DFT results

DFT-r2SCAN run on amorphous InGaZnO₄ generated with a cooling rate of 270 K/ps, O atom (bonded to 1 In and 3 Zn; to 1 In and 2 Zn without the defect; 2.49 Å from the defect) at interstitial H (charge +1; as a hydroxyl; nearest metals Ga at 2.5 Å, In at 2.7 Å, Zn at 3.0 Å, In at 3.2 Å and Ga at 3.6 Å) (remark: not checked against measurements; a learned potential made the glass; without the cell's charged background, about 0.2 eV higher per unit of positive charge; with the core hole its sign may differ) finished: initial-state O 1s binding-energy shift (relative to its element's mean in the defect-free film) = 0.01 eV, initial-state O 1s binding-energy shift (relative to the same atom without the defect) = -0.01 eV
ωB97M-V//PBE0-D3(BJ) run on the gas-phase reaction Zr(tBu)4 → ZrH(tBu)3 + Me2C=CH2 (remark: not checked against measurements) finished: activation enthalpy at 298 K (one step) = 137.7 kJ/mol, Gibbs energy of activation at 298 K and 1 bar (one step) = 139 kJ/mol, Gibbs energy of activation at 500 K and 1 bar (one step) = 139 kJ/mol, Gibbs energy of activation at 700 K and 1 bar (one step) = 140 kJ/mol
r2SCAN-D4//ωB97X-D3(BJ) run on gas-phase dissociative electron attachment e⁻ + NEtMe → NEt + CH3⁻, parent molecule: ethylmethylaminyl radical (remark: not checked against measurements) finished: thermochemical threshold energy at 0 K = 3.06 eV
HSE06 on r2SCAN geometries run on Ga₂O₃ (amorphous), O atom (bonded to 4 Ga at 1.83 to 2.13 Å), pristine structure from quench run 2 (remark: such values missed their lab check; a learned potential made the glass) finished: quadrupole coupling C_Q of ¹⁷O = -3.36 MHz
PBEsol on HSE06 geometries run on zinc-blende Si₀.₅Ge₀.₅ in F4̄3m, cubic, V_Si, an ordered alloy, charge -3, spin 1/2, about C2v symmetry, nucleus: Si with 4 Ge at 2.40 to 2.43 Å, 2.43 Å from the atom with the most spin, mean of 4 alike (remark: the isotropic part lacks core polarization) finished: isotropic ²⁹Si hyperfine coupling a = -5.50 MHz, axial ²⁹Si hyperfine coupling b (A∥ = a + 2b) = -1.46 MHz
r2SCAN + Boltzmann transport with a constant mean free path run on Zr₅Te₄ in I4/m, tetragonal, r2SCAN-relaxed structure (remark: not checked against measurements) finished: transverse orbital magnetoresistance Δρ/ρ (averaged over three axes, with field times mean free path at 100 T nm) = 2.3 %, transverse orbital magnetoresistance Δρ/ρ (averaged over three axes, with field times mean free path at 1000 T nm) = 64 %, longitudinal orbital magnetoresistance Δρ/ρ (averaged over three axes, with field times mean free path at 100 T nm) = 1.2 %, longitudinal orbital magnetoresistance Δρ/ρ (averaged over three axes, with field times mean free path at 1000 T nm) = 32 %
r2SCAN+rVV10 run on europium-doped Hf₀.₅Zr₀.₅O₂, monoclinic P21/c polymorph, 6.25% cation-site substitution, 1.56% of O sites vacant as compensation, relaxed lattice parameters and positions (zero stress), one Hf₁₅Zr₁₅Eu₂O₆₃ SQS, no configurational averaging (remark: not checked against measurements) finished: shortest edge of the pseudocubic cell = 5.138 Å, middle edge of the pseudocubic cell = 5.228 Å, longest edge of the pseudocubic cell = 5.297 Å
LAK on r2SCAN geometries run on amorphous phase of In-Ga-Zn-O with 1:1:4 cation stoichiometry, Zn atom (bonded to 4 O at 1.97 to 2.04 Å), pristine structure from quench run 2 (remark: such values missed their lab check; a learned potential made the glass) finished: quadrupole coupling C_Q of ⁶⁷Zn = 11.8 MHz
rev-vdW-DF2 run on CH₃ adsorbed on the Ru(0001) surface finished: shortest bond from adsorbate C to surface Ru = 2.28 Å, C-H bond length within the adsorbate = 1.12 Å
scalar-relativistic r2SCAN run on isolated neutral K–Pd atom pair, lowest-energy electronic solution found, interaction potential in units of the bare nucleus–nucleus Coulomb energy (remark: not checked against measurements) finished: screening function (0.6 Å apart) = 0.0428, screening function (0.7 Å apart) = 0.0295, screening function (0.8 Å apart) = 0.0197, screening function (0.9 Å apart) = 0.0133, screening function (1 Å apart) = 0.00917, screening function (1.1 Å apart) = 0.00639
r2SCAN+rVV10//rev-vdW-DF2 run on Ti(N(CH₃)₂)2Cl₂* + AlCl₂* → Ti(N(CH₃)₂)2Cl* + AlCl₃* on the Al-terminated Al₃Ti(110) surface (remark: the same calculation in rev-vdW-DF2 missed its lab check) finished: activation barrier from the separately adsorbed reactants = 0.41 eV
PBEsol (partly with r2SCAN force constants) + T-matrix and Boltzmann transport run on B3 aluminium arsenide, vanadium atom occupying an Al lattice site, RTA at 300 K, 1×10^20 uncharged defects per cm³, each with 2 unpaired electrons (remark: the same calculation in r2SCAN missed its lab check; leaves out scattering by the defect's spin or reorientation) finished: phonon frequency (below which 50% of the heat is carried) = 1.7 THz, phonon mean free path (below which 50% of the heat is carried) = 330 nm
DFT-HSE06 run on V_O with added H near the a-Al₂O₃/a-InGa₃Zn₂O₈ interface, 1.2 Å into the a-Al₂O₃ from interface 1 (remark: one site in one model; not checked against measurements) finished: binding energy (positive if bound) relative to a free H atom (charge 0 before and after) = 1.35 eV
r2SCAN with HSE06 band edges run on sinoite (disilicon dinitride oxide), Ga_Si, under the most favourable growth conditions for the dopant, Δμ_Ga = -0.27 eV and Δμ_Si = -1.69 eV relative to the elemental phases (remark: not checked against measurements) finished: formation energy with Fermi level at valence band top (charge -1) = 4.16 eV, formation energy with Fermi level in mid gap = 0.86 eV
PBEsol on rescaled r2SCAN geometries run on copper (Cu) in Fm3̄m, cubic, Ru_Cu–Cl_Cu defect pair, 108 atoms in the defect-free supercell (remark: not checked against measurements; the interaction reaches far, so further shells and periodic images may matter; only an order of magnitude, with no vibrational entropy) finished: log10 of the equilibrium pairing constant (the pairs' concentration over the product of the lone atoms', all per host atom, in dilute solution at 100 °C) = 2.4, log10 of the equilibrium pairing constant (the pairs' concentration over the product of the lone atoms', all per host atom, in dilute solution at 400 °C) = 2.0
harmonic transition-state theory on optB88-vdW//rev-vdW-DF2 run on the reaction SiCl3I* → SiCl2I* + Cl* on Si-terminated Mo3Si(110) (remark: the same calculation in rev-vdW-DF2 missed its lab check on barriers; DFT didn't follow the whole path) finished: log10 of the backward rate constant in s⁻¹ (300 °C, per site at unit coverages) = 0.0, log10 of the reaction probability per collision from the gas (300 °C) = 0.0
rev-vdW-DF2 run on H transfer from adsorbed C₂H₅ to the Mo/Si-terminated tetragonal MoSi₂(110) surface to give CH₃CH* and H* finished: C-H distance in the transition state (breaking bond) = 1.75 Å, magnitude of the transition state's imaginary frequency (rigid slab) = 734 cm-1, net Bader charge on the adsorbate in the transition state = -0.97 e, zero-point correction to the forward barrier = -0.15 eV
scalar-relativistic Hartree-Fock run on isolated neutral Tc–Tl atom pair, lowest-lying state found, unrestricted orbitals (remark: unlike r2SCAN's) finished: net number of unpaired spins (1.6 Å apart) = 4
rev-vdW-DF2 run on adsorbed Br atom on the bare (110) surface of RuAl, adsorbate density 1.00 nm^-2 finished: shortest bond from adsorbate Br to surface Ru = 2.58 Å
r2SCAN+rVV10 run on single Mg adatom on a free-standing pristine InSe monolayer, at the preferred binding site finished: distance from the sheet's mid-plane = 2.04 Å, Bader charge of Mg = 1.61 e, Hirshfeld moment of Mg = 0.00 μB, net spin moment = 0 μB, shortest Mg-Se distance = 2.46 Å, shortest Mg-In distance = 2.87 Å
DFT-r2SCAN run on amorphous phase of In-Ga-Zn-O with 10:1:1 cation stoichiometry, In atom (neighbours O at 2.15, 2.17, 2.17, 2.19, 2.20 and 2.26 Å; nearest metal Ga at 3.02 Å; 5.28 Å from the defect) at an O vacancy (charge +1; the missing O was bonded to 3 In; nearest metals In at 1.7 Å, In at 2.1 Å, In at 2.7 Å, In at 3.0 Å and In at 3.5 Å) (remark: not checked against measurements; a learned potential made the glass; the structure isn't a minimum in HSE06; this method's Ga and In couplings were 30 to 70% too small in two measured radicals; the isotropic part lacks core polarization; this form is never the stable one in HSE06) finished: isotropic ¹¹⁵In hyperfine coupling = 36.0 MHz, principal ¹¹⁵In hyperfine value (smallest in size) = 33.4 MHz, principal ¹¹⁵In hyperfine value (middle in size) = 33.8 MHz, principal ¹¹⁵In hyperfine value (largest in size) = 40.8 MHz
PBEsol on HSE06 geometries run on SiO₂/4H-SiC stack with (0001) and (000-1) interfaces (model 2), C dangling bond (backed by three Si) (charge 0; spin moment 1 μB; 1.0 Å into the 4H-SiC from the interface at the C face (000-1) of 4H-SiC; nearest its centre are C at 0.0 Å, Si at 1.8 Å and Si at 1.8 Å) in a stack (remark: atoms' shifts narrowly missed their lab check; one small model of the interface) finished: initial-state O 1s binding-energy shift caused by the defect (one atom 3.5 Å from the defect's centre) = -0.05 eV
r2SCAN-D4/SMD//B3LYP-D4 with no outer waters run on aqueous conversion of [WO(HO2)(O2)2(H2O)]⁻ (distorted pentagonal bipyramidal, singlet, ligand bound by 5 O, protonated at O) to [WO(H2O2)(O2)2(OH)]⁻ (pentagonal bipyramidal, singlet, ligand bound by 4 O and 1 OH, protonated at O and coordinated O), balanced by liquid water; ligand, in any protonation state: peroxide (remark: not checked against measurements; a structure keeps a stray imaginary mode) finished: standard Gibbs energy change at 25 °C = 5.5 kJ/mol
DFT-HSE06 run on B-ditantalum pentoxide, H_O, site 8f (2 × Ta, mean bond length 1.92 Å) finished: distance from the H atom to its nearest neighbour, Ta (charge +1) = 1.94 Å, displacement of the H atom from the lattice site (charge +1) = 0.12 Å, distance from the H atom to its nearest neighbour, Ta (charge 0) = 1.92 Å, displacement of the H atom from the lattice site (charge 0) = 0.09 Å